Calculated properties

| compound | symmetry | method | avg. NN distance at the Zn site (6 neighbors) [Å] |
|---|---|---|---|
| NaZnO4 | P2/m | PBEsol | 2.093 |